Computed values

A surface Pd atom (bonded to H and 9 Pd, and to Si of the adsorbate; 0.1 Å above the adsorbate-free surface's top heavy atom) beside reacted SiH4 (split into SiH (on Pd) and 3 × H (on Pd)) on clean Pd(111) surface (adsorbed at an areal density of 0.95/nm²) was studied in r2SCAN+rVV10 (remark: other products may be lower), where its bond length Pd-H equals 1.85 Å, its shortest bond length Pd-Pd equals 2.72 Å, its longest bond length Pd-Pd equals 2.90 Å and its bond length Pd-Si (to the adsorbate) equals 2.23 Å.